Task: estimate the rev-vdW-DF2 result for the activated complex for boron diffusion into the (100) face of molybdenum (1.3 B/nm², most stable surface site ↔ most stable subsurface site within the top 2.15 Å) (remark: the saddle leads to a state with a displaced host atom).
Answer: signed vertical distance of B above the clean slab's top atoms 0.31 Å, distance between B and the closest Mo atom 2.16 Å and B Bader charge -0.69 e

Q: What does rev-vdW-DF2 give for interstitial boron just below the Si/Ti-terminated (210) surface of TiSi (axes b < c < a, 1.0 B atoms/nm², most stable site 2.15 to 4.3 Å deep)?
A: The signed vertical distance of B above the clean slab's top atoms is -3.93 Å, the distance between B and the closest Si atom is 1.98 Å, the distance between B and the closest Ti atom is 2.11 Å and the B Bader charge is -1.74 e.